[LAK on r²SCAN geometries] InGaZnO4 (amorphous, quench rate = 270 K/ps), O atom (bonded to 1 In and 2 Ga; 3.06 Å from the defect) at an O vacancy holding one H (charge +1; as H on metal; the missing O was bonded to 1 In and 2 Ga; nearest metals Ga at 1.8 Å, Ga at 2.0 Å, In at 2.5 Å, In at 3.2 Å and Zn at 3.2 Å) (remark: such values missed their lab check; a learned potential made the glass; includes a lasting rearrangement of the glass): ¹⁷O NMR quadrupolar coupling parameter C_Q = 5.36 MHz
[r2SCAN meta-GGA] In-Ga-Zn oxide (amorphous, 1:3:6 metal atomic ratio), O atom (bonded to 1 In, 1 Ga and 2 Zn; to 1 In, 1 Ga and 1 Zn without the defect; 3.91 Å from the defect) at interstitial H (charge -1; as a hydroxyl; nearest metals Zn at 2.4 Å, Zn at 2.4 Å, Zn at 2.6 Å, Ga at 2.7 Å and Ga at 2.8 Å) (remark: such values missed their lab check; a learned potential made the glass; metals trap two of the electrons, and in HSE06 such forms are almost never as stable as charge +1; includes a lasting rearrangement of the glass; the sign means little, as η is near 1): ¹⁷O NMR quadrupolar coupling parameter C_Q = -3.32 MHz, quadrupole asymmetry parameter η = 0.99
[r2SCAN meta-GGA] amorphous In-Zn oxide (In:Zn = 2:1), O atom (bonded to 3 In and 1 Zn; 3.57 Å from the defect) at interstitial H (charge +1; as a hydroxyl; nearest metals In at 2.6 Å, Zn at 2.6 Å, In at 2.7 Å, In at 3.1 Å and In at 3.2 Å) (remark: such values missed their lab check; a learned potential made the glass; includes a lasting rearrangement of the glass): ¹⁷O NMR quadrupolar coupling parameter C_Q = 2.72 MHz, quadrupole asymmetry parameter η = 0.48
[HSE06 on r²SCAN geometries] a-In-Ga-O (cation ratio In:Ga = 3:1), O atom (bonded to 3 In and 1 Ga at 1.82 to 2.28 Å), defect-free, quenched sample 2 (remark: such values missed their lab check; a learned potential made the glass): ¹⁷O NMR quadrupolar coupling parameter C_Q = 2.92 MHz
[LAK on r²SCAN geometries] amorphous In-Zn oxide (In:Zn = 1:2), O atom (bonded to 3 In and 2 Zn; to 2 In and 2 Zn without the defect; 3.70 Å from the defect) at an O vacancy holding one H (charge -1; as H on metal; the missing O was bonded to 1 In and 3 Zn; nearest metals In at 1.9 Å, Zn at 1.9 Å, Zn at 2.3 Å, Zn at 2.4 Å and Zn at 3.6 Å) (remark: such values missed their lab check; a learned potential made the glass; it may ionize in a larger cell; metals trap two of the electrons, and in HSE06 such forms are almost never as stable as charge +1): ¹⁷O NMR quadrupolar coupling parameter C_Q = -1.75 MHz
[r2SCAN meta-GGA] amorphous In-Ga-Zn oxide (In:Ga:Zn = 1:2:1), O atom (bonded to 2 In, 1 Ga and 1 Zn; 2.74 Å from the defect) at an O vacancy holding two H (charge 0; as two H on metals; the missing O was bonded to 1 Ga and 3 Zn; nearest metals Zn at 1.7 Å, Zn at 1.9 Å, Zn at 1.9 Å, Ga at 2.4 Å and In at 3.5 Å) (remark: such values missed their lab check; a learned potential made the glass; includes a lasting rearrangement of the glass): ¹⁷O NMR quadrupolar coupling parameter C_Q = 1.46 MHz, quadrupole asymmetry parameter η = 0.65
[LAK on r²SCAN geometries] amorphous In-Ga-Zn oxide (In:Ga:Zn = 2:3:1), O atom (bonded to 2 In and 1 Ga; 3.82 Å from the defect) at interstitial H (charge -1; as a hydroxyl; nearest metals Ga at 2.4 Å, In at 2.6 Å, Ga at 2.6 Å, In at 3.0 Å and Zn at 3.1 Å) (remark: such values missed their lab check; a learned potential made the glass; metals trap two of the electrons, and in HSE06 such forms are almost never as stable as charge +1): ¹⁷O NMR quadrupolar coupling parameter C_Q = 4.37 MHz
[LAK on r²SCAN geometries] In-Ga-Zn oxide (amorphous, 4:1:1 metal atomic ratio), O atom (bonded to 3 In and 1 Ga; 3.22 Å from the defect) at interstitial H (charge -1; as a hydroxyl; nearest metals Ga at 2.5 Å, Zn at 2.7 Å, In at 2.7 Å, Zn at 3.1 Å and In at 3.2 Å) (remark: such values missed their lab check; a learned potential made the glass; it may ionize in a larger cell; metals trap two of the electrons, and in HSE06 such forms are almost never as stable as charge +1): ¹⁷O NMR quadrupolar coupling parameter C_Q = -2.54 MHz
[HSE06 on r²SCAN geometries] In-Ga-Zn oxide (amorphous, 4:2:3 metal atomic ratio), O atom (bonded to 1 In and 3 Zn; 2.70 Å from the defect) at an O vacancy holding one H (charge +1; as H on metal; the missing O was bonded to 3 In and 1 Zn; nearest metals In at 1.9 Å, Zn at 2.0 Å, In at 2.5 Å, In at 3.1 Å and Zn at 3.5 Å) (remark: such values missed their lab check; a learned potential made the glass): ¹⁷O NMR quadrupolar coupling parameter C_Q = -2.35 MHz
[LAK on r²SCAN geometries] a-In-Zn-O (cation ratio In:Zn = 1:1), O atom (bonded to 3 In and 1 Zn at 1.89 to 2.39 Å), defect-free, quenched sample 4 (remark: such values missed their lab check; a learned potential made the glass): ¹⁷O NMR quadrupolar coupling parameter C_Q = 2.17 MHz
[HSE06 on r²SCAN geometries] amorphous In-Ga-Zn oxide (In:Ga:Zn = 1:1:4), O atom (bonded to 2 In and 1 Zn at 1.95 to 2.10 Å), defect-free, quenched sample 2 (remark: such values missed their lab check; a learned potential made the glass): ¹⁷O NMR quadrupolar coupling parameter C_Q = 4.30 MHz
[HSE06 on r²SCAN geometries] In-Ga-Zn oxide (amorphous, 2:1:1 metal atomic ratio), O atom (bonded to 1 In and 2 Zn at 1.92 to 2.08 Å), defect-free, quenched sample 2 (remark: such values missed their lab check; a learned potential made the glass): ¹⁷O NMR quadrupolar coupling parameter C_Q = 2.80 MHz
[HSE06 on r²SCAN geometries] In-Ga-Zn oxide (amorphous, 1:1:2 metal atomic ratio), O atom (bonded to 1 In, 2 Ga and 1 Zn at 1.89 to 2.44 Å), defect-free, quenched sample 4 (remark: such values missed their lab check; a learned potential made the glass): ¹⁷O NMR quadrupolar coupling parameter C_Q = 5.49 MHz
[LAK on r²SCAN geometries] a-In-Zn-O (cation ratio In:Zn = 1:3), O atom (bonded to 1 In and 3 Zn; 3.19 Å from the defect) at an O vacancy (charge +2; the missing O was bonded to 1 In and 3 Zn; nearest metals Zn at 2.1 Å, In at 2.2 Å, Zn at 2.3 Å, Zn at 2.4 Å and In at 3.4 Å) (remark: such values missed their lab check; a learned potential made the glass; includes a lasting rearrangement of the glass): ¹⁷O NMR quadrupolar coupling parameter C_Q = -1.68 MHz
[HSE06 on r²SCAN geometries] amorphous Ga2O3, O atom (bonded to 3 Ga; 3.27 Å from the defect) at interstitial H (charge -1; as a hydroxyl; nearest metals Ga at 2.3 Å, Ga at 2.5 Å, Ga at 2.6 Å, Ga at 2.9 Å and Ga at 3.2 Å) (remark: such values missed their lab check; a learned potential made the glass; metals trap two of the electrons, and in HSE06 such forms are almost never as stable as charge +1; includes a lasting rearrangement of the glass): ¹⁷O NMR quadrupolar coupling parameter C_Q = 6.03 MHz
[LAK on r²SCAN geometries] In-Ga-Zn oxide (amorphous, 2:2:1 metal atomic ratio), O atom (bonded to 2 Ga and 1 Zn at 1.83 to 2.02 Å), defect-free, quenched sample 1 (remark: such values missed their lab check; a learned potential made the glass): ¹⁷O NMR quadrupolar coupling parameter C_Q = 4.26 MHz